Computed values

When the gas-phase reaction Mg(dmap)2 + H2O → Mg(OH)(dmap) + Hdmap (dmap: 1-dimethylamino-2-propoxo) is calculated with CCSD(T)//PBE0-D3(BJ) (remark: not checked against measurements; the saddle lies below the separated products; the reactants first form a complex; the barrier from the reactants' complex may be much higher), the ΔH^‡ at 298 K for one step, referenced to isolated reactants is -70.4 kJ mol⁻¹.
We ran RPBE//rev-vdW-DF2 on the reaction Ir(acac)3(g) + 5 AlH(CH3)2(g) → IrAl(s) + 4 AlH2(CH3)(g) + 3 CH2CCHCCH(g) + 6 CO(g) + 12 H2(g) (acac: acetylacetonate) (remark: this method missed its lab check, putting depositions too far uphill) and found that its electronic reaction energy ΔEr is 20.31 eV, its reaction Gibbs energy at 200 °C with all gaseous species at partial pressures of 1 bar is 4.40 eV, its reaction Gibbs energy at 300 °C with all gaseous species at partial pressures of 1 bar is 1.76 eV and its reaction Gibbs energy at 400 °C with all gaseous species at partial pressures of 1 bar is -0.88 eV.
We ran transition-state theory on r²SCAN+rVV10 on the etch step (*Ge)(*Si)(*SiH)SiF + HF(g) → (*Ge)(*SiH)SiF2 + *SiH (HF breaking the Si-Si back bond; Ge in place of one of the site's Si neighbours) on H-terminated Si(100)-(2×1), one H per dimer atom (1.18 nm^2 surface supercell) (remark: this method missed its lab check on barriers) and found that its log10 r (r in s⁻¹ per free site) from the gas phase at 1 Torr, 25 °C is -15.9, its log10 r (r in s⁻¹ per free site) from the gas phase at 1 Torr, 250 °C is -7.8, its log10 r (r in s⁻¹ per free site) from the gas phase at 1 Torr, 600 °C is -3.3, its log10(k/s⁻¹) from the adsorbed state at 25 °C is -12.2, its log10(k/s⁻¹) from the adsorbed state at 250 °C is -1.7 and its log10(k/s⁻¹) from the adsorbed state at 600 °C is 3.9.
When gaseous NiO(OH)⁺ (quintet, cation of: hydroxooxonickel) is calculated with r²SCAN-D4//ωB97X-D3(BJ) (remark: the singlet is spin-contaminated, so the true gap may differ much; a ground state's spin is unsure), the ΔE(quintet → singlet) excluding zero-point energy is 0.23 eV.
When butanethiol adsorbed on low-cristobalite SiO₂(101) carrying 4.9 surface-bound Cl per nm² (simulation cell cross-section 1.63 nm²) is calculated with ωB97M-V//r²SCAN+rVV10 (remark: not checked against measurements), the molecular ΔE_ads (negative for binding) is -0.48 eV.
When the reaction Si-CH3 + H2 → Si-H + CH4 of one molecule with one Si-CH3 bond in Si₂₂C₂₂O₃₃H₆₆ supercell representing low-k OSG (SiCOH) with one terminal methyl per Si (one bond selected for low ETS, r = 1.86 Å, θ(Si–C–X) = 110°/111°/112°, nearest neighbors of attacked Si: 2 O and 2 C, of leaving C: 3 H and 1 Si) is calculated with PBE0-D3(BJ) on r²SCAN+rVV10 geometries (remark: barely checked against measurements; the glass is a bond-switching model; other bonds change too; probably about 0.2 eV too low, to judge by coupled cluster on molecules), the barrier height ΔE‡ relative to the infinitely separated molecule and glass is 2.81 eV and the Ea (from the molecule's lowest state next to the bond) is 2.90 eV.
We ran r²SCAN+rVV10 on a shorted capacitor of polar (Pca21) Hf0.5Zr0.5O2 (001) between Ti-ended TiN(111) electrodes (8 cation planes thick, ordered alloy, rock-salt TiN strained to fit the film, abrupt single-domain model, polarization counted from cubic fluorite, with 1 O added for each outermost cation at its top interface, polarized away from the top interface, at the interface that the polarization points away from) (remark: not checked against measurements; the film became distorted at an interface) and found that its interfacial Zr–Ti contact density (Zr in the film, Ti in the electrode) is 13.9 per nm², its min. contact length (film Zr to electrode Ti) is 3.11 Å and its average Zr(film)–Ti(electrode) contact distance is 3.55 Å.
When tantalum at an interstitial site in ordered Hf₀.₅Zr₀.₅O₂ (#65) is calculated with DD-RSH-CAM (remark: a lower state may be missing; an unsure finite-size correction; a charge may not be stable; this method missed its lab check on levels), the emission FWHM at 300 K for hole capture in charge state +4 is 0.78 eV.
We ran PBE0-D3(BJ)//ωB97X-D3(BJ) on the ligand redistribution WF₆(g) + AlCl₃(g) → WClF₅(g) + AlCl₂F(g) (remark: not checked against measurements; a lower saddle may exist) and found that its ΔHTS (298 K, singlet, step 2 of 2, vs. separated reactants) is 38.9 kJ mol⁻¹.
When the removal of one surface atom as InBr(g) on initially bare InP(110) surface at HBr coverage of 0.7 nm⁻² (1.47 nm^2 surface supercell) is calculated with HSE06//r²SCAN+rVV10 (remark: not checked against measurements; an upper bound), the energy required for removal at the least strongly held site found, any ligands being taken from the surface is 2.54 eV.
We ran r²SCAN-D4//ωB97X-D3(BJ) on the dissociative attachment process e + AsFCl₂ → F + AsCl₂⁻ in the gas phase (remark: not checked against measurements; a ground state's spin is unsure) and found that its thermodynamic threshold energy at 0 K is 2.89 eV.
When the dissociation of PtOCl₂ into PtOCl and Cl in the gas phase is calculated with CCSD(T)//ωB97X-D3(BJ) (remark: not checked against measurements; a ground state's spin is unsure), the BDE at 0 K is 1.97 eV.
When the reaction CCC(C)CCHCO* → CHCC(C)CC* + CO* on Ru(10-11) is calculated with optB88-vdW//rev-vdW-DF2 (remark: the same calculation in rev-vdW-DF2 missed its lab check), the energy barrier for the surface reaction from the adsorbed initial state is 0.67 eV.
When the reaction CH2CCHCCH* → CH2CCHCC* + H* on Al/Ni-terminated NiAl(110) is calculated with harmonic transition-state theory on optB88-vdW//rev-vdW-DF2 (remark: the same calculation in rev-vdW-DF2 missed its lab check on barriers), the 200 °C forward rate constant, log10(k/s⁻¹) is 4.3, the 300 °C forward rate constant, log10(k/s⁻¹) is 5.9, the 400 °C forward rate constant, log10(k/s⁻¹) is 7.0, the log10 of the backward rate constant in site⁻¹ s⁻¹ at 300 °C and unit coverages is 6.6 and the log10 of the reaction probability per gas-surface collision at 300 °C is 0.0.
We ran HSE06 on r²SCAN geometries on an In atom (with a share of the trapped electrons; neighbours O at 2.15, 2.18, 2.21 and 2.29 Å; nearest metal In at 3.12 Å; 3.82 Å from the defect) at interstitial H (charge -1; as a hydroxyl; nearest metals In at 2.6 Å, In at 2.6 Å, In at 3.2 Å, Ga at 3.2 Å and In at 3.3 Å) in a-InGaO (In:Ga = 3:1) (remark: such values missed their lab check, which had only other elements; a learned potential made the glass; it may ionize in a larger cell; metals trap two of the electrons, and in HSE06 such forms are almost never as stable as charge +1) and found that its ¹¹⁵In C_Q is 163 MHz and its electric field gradient asymmetry parameter is 0.68.
When an isolated pair of neutral Ne and Ba atoms (lowest electronic state found, head-on collision, by centre-of-mass energy) is calculated with scalar-relativistic CCSD(T) (remark: not checked against measurements), the closest-approach distance at 1 eV is 2.248 Å, the closest-approach distance at 3 eV is 1.942 Å, the closest-approach distance at 10 eV is 1.611 Å, the closest-approach distance at 30 eV is 1.294 Å, the closest-approach distance at 100 eV is 0.985 Å and the closest-approach distance at 300 eV is 0.753 Å.